Si(110) surface with all other sites capped by H, band of the bend of SiH bonded to two Cl and Ge (the lower in wavenumber of 2 such; one mode per cell) at the reacting site after the step SiH2Cl2(g) → SiHCl2* + H* (at two bonded surface atoms (bare Ge and bare Ge)), computational cell 1.3 nm² in area | DFT (PBEsol) (remark: not checked against measurements; the product may have lower forms; rough, from few k-points) | infrared intensity (per cell, summed over both in-plane directions) 96 km/mol
amorphous SiO2 with 4.1 OH per nm², band of the torsion of OH bonded to Si (mixed with the motion of the slab's own bonds; one mode per cell) at the reacting site after the step O-H* + SiMe3Cl → O-SiMe3* + HCl, 1.5 nm² cell | DFT (PBEsol) (remark: not checked against measurements; one small patch, and a learned potential made the glass; the product may have lower forms; less sure, as it couples to atoms that were held) | infrared intensity (per cell, field normal to the surface) 3.4 km/mol
β-Si3N4(0001) covered with NH2 (6.0 nm⁻²) and NH (6.0 nm⁻²), band of the C-H stretch of CH3 bonded to N (the highest in wavenumber of 3 such; 3 modes per cell) at the reacting site after the step N-H* + Hf(NMe2)4 → N-Hf(NMe2)3* + HNMe2, computational cell 1.5 nm² in area | DFT (PBEsol) (remark: not checked against measurements; the product may have lower forms; rough, from few k-points) | infrared intensity (per cell, summed over both in-plane directions) 59 km/mol